DFT results

* L12 Fe3Ge, (001) biaxial strain, ε∥ = +3%, ε⊥ = 0: TPSS net moment 1.81 μB/atom; vs observed: unstrained Fe3Ge (cubic L1_2 (ε1), Pm-3m): saturation moment per atom = 1.65 μB (0 K)
* BaCuSO6 in P312: GAM net moment 0.11 μB/atom
* MnCo2Al5 in I4/mmm: PBEsol net moment 0.23 μB/atom
* Ta2Ag9Ni in P4/mmm, lattice fixed to that of Ta2Pt9Ni: HSE06 (remark: doubtful) net moment 0.36 μB/atom
* Ag2FeCuP2O8 in P-4: AM05 net moment 0.36 μB/atom
* Cd2FeHgTe4 in Pmm2, +2.25% strain applied along the [010] axis: AM05 net moment 0.00 μB/atom
* Li2FeBr5 in Cm: PBEsol net moment 0.00 μB/atom
* CrWN2 in Cm, biaxially strained by -0.75% in the (001) plane: LDA net moment 0.00 μB/atom
* RbVBr3 in P6_3/mmc, -1.5% strain applied along the [1-100] axis: r2SCAN net moment 0.60 μB/atom
* NbFeBC in P4/nmm: HSE06 net moment 0.54 μB/atom
* LiNi2 in Imma: HSE12s net moment 0.63 μB/atom
* TiMnPtZn in I-4m2: PBEsol net moment 0.00 μB/atom